Computed values

r2SCAN+rVV10 gives Pb3WO6 (#14) an effective electron mass along c* of 1.3 m₀, an electron effective mass along the b axis of 1.9 m₀ and an electron effective mass along the a axis of 2.2 m₀. r2SCAN predicts that Fr2TlNbO4 (I-4) has a me* in the ab plane of 0.90 m₀ and an electron effective mass along the c axis of 0.38 m₀. r2SCAN predicts that Sm2GaSbO7 (Imma) has an electron effective mass along the a axis of 0.36 m₀, an electron effective mass along the c axis of 0.39 m₀ and an electron effective mass along the b axis of 0.39 m₀. r2SCAN+rVV10 gives BaSrMgSbAs (#36) an electron effective mass along the a axis of 0.23 m₀, an electron effective mass along the c axis of 0.82 m₀ and an electron effective mass along the b axis of 0.92 m₀. r2SCAN+rVV10 gives MgHg2Te3 (#36) an electron effective mass along the c axis of 0.082 m₀, an electron effective mass along the b axis of 0.089 m₀ and an electron effective mass along the a axis of 0.091 m₀. r2SCAN+rVV10 gives TcO3F (#14) an electron effective mass along a direction 7° from [101] of 3.3 m₀, an electron effective mass along the b axis of 5.0 m₀ and an electron effective mass along a direction 19° from [10−1] of 7.3 m₀. r2SCAN+U predicts that 2H-AgFeO2 (P63/mmc) has a me* in the ab plane of 2.2 m₀ and an electron effective mass along the c axis of 0.58 m₀. r2SCAN gives SeO2 (P41212) a me* in the ab plane of 7.2 m₀ and an electron effective mass along the c axis of 1.1 m₀.